Calculated properties

Calculations on the S adatom on Cu(100) (S coverage 1.7 atoms/nm², lowest-energy site) with rev-vdW-DF2 yield a lowest of the three S normal-mode frequencies in a rigid host of 206 cm-1, a wavenumber ν̃ of the second highest of three localised sulfur vibrations in a static lattice of 212 cm-1 and a S vibrational frequency (highest of three modes, frozen lattice) of 267 cm-1.